{"compound": "Cu_2/Si(100)-(2×1) with each dimer capped by one OH and one H, all OH groups lying along one side of the row", "system": "lowest heaped or upright form", "method": "r²SCAN+rVV10", "remark": "an atom lies within the surface", "minimum intra-cluster Cu-Cu bond length [Å]": 2.29, "shortest distance to a surface H atom [Å]": 1.75, "overall charge state of the cluster from Bader charge analysis [e]": -0.15, "total Hirshfeld spin moment of the cluster [Bohr magnetons]": 0.0, "metal–support adhesion energy of the whole cluster, with the free cluster held in its adsorbed shape (positive if bound) [eV]": 2.66}
{"compound": "Cu6 on F-terminated α-Al2O3(0001) (bridging F density 15.3 nm⁻²)", "system": "lowest flat-lying form", "method": "r²SCAN+rVV10", "minimum intra-cluster Cu-Cu bond length [Å]": 2.30, "shortest distance to a surface F atom [Å]": 3.06, "overall charge state of the cluster from Bader charge analysis [e]": 0.11, "total Hirshfeld spin moment of the cluster [Bohr magnetons]": 0.0, "metal–support adhesion energy of the whole cluster, with the free cluster held in its adsorbed shape (positive if bound) [eV]": 0.58}
{"compound": "a 3-atom Cu cluster on Si0.5Ge0.5(100)-(2×1), with one H on each dimer atom", "system": "lowest flat-lying form", "method": "r²SCAN+rVV10", "remark": "the flat form isn't level", "minimum intra-cluster Cu-Cu bond length [Å]": 2.36, "shortest distance to a surface H atom [Å]": 1.71, "overall charge state of the cluster from Bader charge analysis [e]": 0.09, "total Hirshfeld spin moment of the cluster [Bohr magnetons]": 0.2, "metal–support adhesion energy of the whole cluster, with the free cluster held in its adsorbed shape (positive if bound) [eV]": 4.04}
{"compound": "Cu_2 on F-terminated TiN(111), F filling every site of the next N layer", "system": "lowest heaped or upright form", "method": "r²SCAN+rVV10", "remark": "an idealized termination", "minimum intra-cluster Cu-Cu bond length [Å]": 2.18, "shortest distance to a surface F atom [Å]": 2.04, "overall charge state of the cluster from Bader charge analysis [e]": 0.10, "total Hirshfeld spin moment of the cluster [Bohr magnetons]": 0.0, "metal–support adhesion energy of the whole cluster, with the free cluster held in its adsorbed shape (positive if bound) [eV]": 0.53}
{"compound": "a 3-atom Cu cluster on Ru(0001)", "system": "lowest heaped or upright form", "method": "r²SCAN+rVV10", "remark": "the program warned about an electronic state", "minimum intra-cluster Cu-Cu bond length [Å]": 2.31, "shortest distance to a surface Ru atom [Å]": 2.50, "overall charge state of the cluster from Bader charge analysis [e]": 0.09, "total Hirshfeld spin moment of the cluster [Bohr magnetons]": 0.0, "metal–support adhesion energy of the whole cluster, with the free cluster held in its adsorbed shape (positive if bound) [eV]": 5.94}
{"compound": "Cu4 cluster on W(110)", "system": "lowest flat-lying form", "method": "r²SCAN+rVV10", "minimum intra-cluster Cu-Cu bond length [Å]": 2.54, "shortest distance to a surface W atom [Å]": 2.44, "overall charge state of the cluster from Bader charge analysis [e]": -0.86, "total Hirshfeld spin moment of the cluster [Bohr magnetons]": 0.0, "metal–support adhesion energy of the whole cluster, with the free cluster held in its adsorbed shape (positive if bound) [eV]": 10.97}
{"compound": "a 5-atom Cu cluster on graphene", "system": "lowest heaped or upright form", "method": "r²SCAN+rVV10", "minimum intra-cluster Cu-Cu bond length [Å]": 2.29, "shortest distance to a surface C atom [Å]": 2.10, "overall charge state of the cluster from Bader charge analysis [e]": 0.55, "total Hirshfeld spin moment of the cluster [Bohr magnetons]": 0.2, "metal–support adhesion energy of the whole cluster, with the free cluster held in its adsorbed shape (positive if bound) [eV]": 1.55}
{"compound": "4-atom Cu cluster on α-cristobalite SiO2(101) at 4.9 F nm⁻²", "system": "lowest heaped or upright form", "method": "r²SCAN+rVV10", "minimum intra-cluster Cu-Cu bond length [Å]": 2.22, "shortest distance to a surface O atom [Å]": 2.07, "overall charge state of the cluster from Bader charge analysis [e]": 0.10, "total Hirshfeld spin moment of the cluster [Bohr magnetons]": 0.0, "metal–support adhesion energy of the whole cluster, with the free cluster held in its adsorbed shape (positive if bound) [eV]": 0.88}